Simulation summary

- the gas-phase ion-pair formation e⁻ + GeH2Me → GeHMe⁺ + H⁻ + e⁻: CCSD(T)//ωB97X-D3(BJ) (remark: not checked against measurements) thermochemical threshold energy at 0 K 10.12 eV
- the gas-phase dissociative ionization e⁻ + WOI → WI⁺ + O + 2 e⁻: ωB97M-V//ωB97X-D3(BJ) (remark: not checked against measurements) thermochemical threshold energy at 0 K 15.02 eV
- gas-phase dissociative ionization e⁻ + Rh(MeCp) → Rh + MeCp⁺ + 2 e⁻: PBE0-D3(BJ)//ωB97X-D3(BJ) (remark: not checked against measurements; a ground state's spin is unsure; an atom's spin-orbit lowering may be too small) thermochemical threshold energy at 0 K 10.88 eV
- gas-phase ion-pair formation e⁻ + SiMe2I → SiMe2⁺ + I⁻ + e⁻: ωB97M-V//ωB97X-D3(BJ) (remark: not checked against measurements) thermochemical threshold energy at 0 K 6.98 eV
- the gas-phase dissociative electron attachment e⁻ + Zn(acac)2 → Zn(acac)⁻ + acac, acac: acetylacetonato: B2GP-PLYP-D3(BJ)//ωB97X-D3(BJ) (remark: not checked against measurements) thermochemical threshold energy at 0 K 3.08 eV
- electron-impact ion-pair formation of Sb⁺ and H⁻ from gas-phase SbH: ωB97M-V//ωB97X-D3(BJ) (remark: not checked against measurements; an atom's spin-orbit lowering may be too small) thermochemical threshold energy at 0 K 10.34 eV
- gas-phase ion-pair formation e⁻ + TaCl5(py) → TaCl5⁻ + pyridine⁺ + e⁻, py: pyridine: PBE0-D3(BJ)//ωB97X-D3(BJ) (remark: not checked against measurements) thermochemical threshold energy at 0 K 7.70 eV
- the gas-phase ion-pair formation e⁻ + NEt → H2CN⁺ (rearranged) + CH3⁻ + e⁻, parent molecule: ethylnitrene: PBE0-D3(BJ)//ωB97X-D3(BJ) (remark: not checked against measurements) thermochemical threshold energy at 0 K 8.75 eV